We ran HSE06+D3 on N3Cl in Pbcm and found that its ΔH_f is 0.8 eV/atom.
When NiIn2GeO6 in P21/c is calculated with r²SCAN+U, the ΔH_f is -1.8 eV/atom.
We ran r²SCAN on Sc5Co8Sn3 in Pm-3m and found that its ΔH_f is -0.3 eV/atom.
We ran HSE06 on SrHgSb2O7 in Imma and found that its ΔH_f is -1.6 eV/atom.
We ran r²SCAN on K8SrCaW4ReO20(AsO4) in P1 and found that its ΔH_f is -2.4 eV/atom.
We ran r²SCAN on Co2Ni in Cmcm and found that its ΔH_f is 0.0 eV/atom.
We ran r²SCAN on Li2Nb3O3 in R-3m and found that its ΔH_f is -1.8 eV/atom.
We ran r²SCAN+rVV10 on Ga2Sn2O6(N2O2) in Pnnm and found that its ΔH_f is -1.4 eV/atom.
When Sr2ZnAsN in P21/m is calculated with r²SCAN, the ΔH_f is -1.0 eV/atom.
We ran r²SCAN on Hf2TaC in P63/mmc and found that its ΔH_f is -0.5 eV/atom.
When HgBe4Se5 in Pna21 is calculated with r²SCAN+rVV10, the ΔH_f is -0.8 eV/atom.
When RuSi in P63/mmc is calculated with r²SCAN+rVV10, the ΔH_f is 0.0 eV/atom. In experiments on RuSi (phase not stated), the formation enthalpy is -67 kJ/mol (298 K).
When BiScO2 in R-3m is calculated with r²SCAN+rVV10, the ΔH_f is -2.6 eV/atom.
We ran r²SCAN on Ba3Cu2O5 in P2221 and found that its ΔH_f is -1.9 eV/atom.
We ran r²SCAN+rVV10 on Be3Bi2P4 in Pna21 and found that its ΔH_f is 0.0 eV/atom.
When BiTeS4 in C2 (no spin) is calculated with r²SCAN+rVV10, the ΔH_f is -0.1 eV/atom.
When NaLiS in P63/mmc is calculated with r²SCAN+rVV10, the ΔH_f is -1.4 eV/atom.
We ran r²SCAN on GaO in P63/mmc (no spin) and found that its ΔH_f is -1.6 eV/atom.
We ran HSE06+D3 on Cd4GeTe2Se4 in Cc and found that its ΔH_f is -0.5 eV/atom.
We ran r²SCAN on Sr-åkermanite (Sr2MgSi2O7) in P-421m and found that its ΔH_f is -3.2 eV/atom. Experiment gives Sr2MgSi2O7 (P-421m) a formation enthalpy of -3.3309 eV/atom (298 K).
We ran r²SCAN on Ag4ZnS3 in Pca21 and found that its ΔH_f is -0.3 eV/atom.
When AgAlO2 in Fmmm is calculated with r²SCAN, the ΔH_f is -2.0 eV/atom.
We ran LDA on HfNb3Mn4Ge4 in P-62m and found that its ΔH_f is -0.4 eV/atom.
When FeNiB in Pnma is calculated with r²SCAN, the ΔH_f is -0.3 eV/atom.
We ran r²SCAN on Mn2Co4Ga in P21/m and found that its ΔH_f is -0.1 eV/atom.
When BaSn2S2 in P-3m1 is calculated with r²SCAN+rVV10, the ΔH_f is -1.1 eV/atom.
We ran r²SCAN+U on ordered Sr1.5Ca0.5MnWO6 in P1 and found that its ΔH_f is -2.8 eV/atom.
We ran r²SCANh on MgBe2H6 in P21 and found that its ΔH_f is -0.1 eV/atom.
We ran r²SCAN+rVV10 on BBi in P-1 and found that its ΔH_f is 0.1 eV/atom.
When Mn2NiGa in I4/mmm is calculated with r²SCAN, the ΔH_f is -0.2 eV/atom.
We ran r²SCAN on Na4Cu2NiF10 in P-1 and found that its ΔH_f is -2.5 eV/atom.
We ran r²SCAN+rVV10 on crocoite (PbCrO4) and found that its ΔH_f is -1.8 eV/atom. Experimentally, it has a formation enthalpy of -930.9 kJ/mol (298.15 K).